Computed values

At the r²SCAN level, AgGaSiSe4 (I-4) shows a cell volume per atom of 25.5 Å³/atom.
At the r²SCAN level, NaMn2SbS (P4mm) shows a cell volume per atom of 25.1 Å³/atom.
According to r²SCAN, BaTaN2 (P4/nmm) has a cell volume per atom of 17.2 Å³/atom.
According to r²SCAN, LiPdH (I4122) has a cell volume per atom of 10.7 Å³/atom.
According to r²SCAN, Cd3IBr5 (Pmn21) has a cell volume per atom of 31.8 Å³/atom.
According to HSE, AcZn3N3 (R-3c) has a cell volume per atom of 16.5 Å³/atom.
At the r²SCAN level, Sc2AlN (P63/mmc) shows a cell volume per atom of 16.1 Å³/atom.
At the r2SCAN+rVV10 level, Tl4HfTe4 (R-3) shows a cell volume per atom of 32.6 Å³/atom.
According to r2SCAN+rVV10, CaLaOs4Si4 (P4/mmm) has a cell volume per atom of 17.3 Å³/atom.
At the GGA-PBEsol level, Mg2HfAl5B4 (P-6m2) shows a cell volume per atom of 13.9 Å³/atom.
At the r²SCAN level, KCN (Imm2) shows a cell volume per atom of 22.6 Å³/atom.
According to r²SCAN, Na2Ge(BO3)2 (R-3m) has a cell volume per atom of 10.0 Å³/atom.